Computed values

MoO2Br2* → MoOBr2* + O* on the Mo/N-terminated β-Mo2N(001) surface / RPBE//rev-vdW-DF2 (remark: it probably has a faster way to split; further bonds break past the saddle) / activation barrier from the adsorbed reactant: 1.60 eV / energy of the transition state relative to the gas-phase reactant: -2.02 eV
reaction Co(EtCp)* → Co* + (EtCp)* on Al/Co-terminated CoAl(110) / r2SCAN+rVV10//rev-vdW-DF2 (remark: the same calculation in rev-vdW-DF2 missed its lab check; the energy of spin polarization is rev-vdW-DF2's; may be too high, as its change with spin is borrowed; DFT didn't follow the whole path; the slab's lower magnetic state isn't used) / activation barrier from the adsorbed reactant: 1.58 eV
CNH2* → CNH* + H* on the Si-terminated CoSi2(111) surface / optB88-vdW//rev-vdW-DF2 (remark: the same calculation in rev-vdW-DF2 missed its lab check) / activation barrier from the adsorbed reactant: 1.16 eV
Ta(NH3)Br(ads) → TaBr(ads) + NH3(ads) on ε-TaN(10-11) (N termination) / optB88-vdW//rev-vdW-DF2 (remark: the same calculation in rev-vdW-DF2 missed its lab check; the barrier may be too low, as DFT didn't follow the whole path; the saddle is mainly another motion than the bond's breaking) / activation barrier from the adsorbed reactant: 0.36 eV
the reaction SiH2Br* → SiHBr* + H* on Mo(321) / RPBE//rev-vdW-DF2 (remark: the saddle has no imaginary mode on a rigid slab) / activation barrier from the adsorbed reactant: 0.00 eV
the reaction CHCHCHCHCH* → CHCHCH* + C2H2* on Si-terminated MnP-type RhSi(011) (axes b < a < c) / r2SCAN+rVV10//rev-vdW-DF2 (remark: the same calculation in rev-vdW-DF2 missed its lab check) / activation barrier from the adsorbed reactant: 1.38 eV
CH3CH(CH3)O(a) → CH3C(CH3)O(a) + H(a) on the Cu(111) facet / r2SCAN+rVV10//rev-vdW-DF2 (remark: the same calculation in rev-vdW-DF2 missed its lab check) / activation barrier from the adsorbed reactant: 1.18 eV
the reaction Mo(CH3C(CH2)(CH3)N)((CH3)3CN)(N(CH3)2)2* → Mo((CH3)3CN)(N(CH3)2)2* + CH3C(CH2)(CH3)N* on Si-terminated hexagonal MoSi2(10-11) / rev-vdW-DF2 (remark: this method missed its lab check; the saddle has no imaginary mode on a rigid slab; the barrier may be too low, as DFT didn't follow the whole path) / activation barrier from the adsorbed reactant: 0.96 eV
reaction Zr(Cp)* → Zr(cyclo[CCHCHCHCH])* + H* on Si-terminated ZrSi2(021) (axes c < a < b) / RPBE//rev-vdW-DF2 / activation barrier from the adsorbed reactant: 2.05 eV
reaction Ir(CH2CHCCH2)(Cp)* → Ir(Cp)* + CH2CHCCH2* on Ir(111) / r2SCAN+rVV10//rev-vdW-DF2 (remark: the same calculation in rev-vdW-DF2 missed its lab check) / activation barrier from the adsorbed reactant: 0.09 eV
H loss from HCN* to give CN* and H* on the Si-terminated (210) facet of TiSi (axis convention b < c < a) / optB88-vdW//rev-vdW-DF2 (remark: the same calculation in rev-vdW-DF2 missed its lab check) / activation barrier from the adsorbed reactant: 1.03 eV / energy of the transition state relative to the gas-phase reactant: -0.70 eV
NHN(a) → N2(a) + H(a) on the Ru(10-11) facet / optB88-vdW//rev-vdW-DF2 (remark: the same calculation in rev-vdW-DF2 missed its lab check) / activation barrier from the adsorbed reactant: 0.88 eV
reaction Al(N(CH3)2)I2* → Al(N(CH3)2)I* + I* on Al-terminated θ-CuAl2(001) / RPBE//rev-vdW-DF2 / activation barrier from the adsorbed reactant: 0.01 eV / energy of the transition state relative to the gas-phase reactant: -1.14 eV
reaction N2* → 2 N* on Al-terminated γ-TiAl(110) / optB88-vdW//rev-vdW-DF2 (remark: the same calculation in rev-vdW-DF2 missed its lab check) / activation barrier from the adsorbed reactant: 0.27 eV / energy of the transition state relative to the gas-phase reactant: -1.01 eV
the reaction Ir(CH2CHCH2)(CO)* → Ir(CO)* + CH2CHCH2* on Al/Ir-terminated IrAl(110) / r2SCAN+rVV10//rev-vdW-DF2 (remark: the same calculation in rev-vdW-DF2 missed its lab check) / activation barrier from the adsorbed reactant: 1.25 eV
reaction TiCpCl3* → TiCl3* + (Cp)* on Si-terminated C54-TiSi2(111) / rev-vdW-DF2 (remark: this method missed its lab check; DFT didn't follow the whole path) / activation barrier from the adsorbed reactant: 0.93 eV / energy of the transition state relative to the gas-phase reactant: 0.34 eV